First-principles data

Formula	Symmetry	Case	Functional	Remark	Effective mass of electrons [m₀]
InAl4AsPSb3	P1	P1 order with 80% unlike pairs	PBEsol	-	0.22
ordered Cd0.5Mg0.5S	I-42d, #122	-	r²SCAN	-	0.24
AuInGeSe2S2	C2, #5	uniaxial ε_[100] = +1.6%, ε_⊥ = 0	GLLB-SC	-	0.16
ordered Ga0.8Al0.2As0.6Sb0.4	Imm2, #44	2 GPa	PBEsol	-	0.04
CdGa4Sb4Se	R3m, #160	-	r²SCAN	-	0.03
CsHgScCl6	P312	-	TASK	doubtful	1.70
Ba2TaNbO7	Amm2, #38	-	PBEsol	-	0.80
Ag3BrI2	Imm2	-	PBEsol	-	0.16